rVV10 run on As3BiCl4Te4 in Cm finished: mean electron mass = 0.23 m_e
optB86b-vdW run on Al6CoSi2 in P31m, neutral Al monovacancy (V(Al)) (12-fold site), supercell size: 27 atoms finished: density of states within about 0.4 eV of the Fermi level = 0.333 states/eV per atom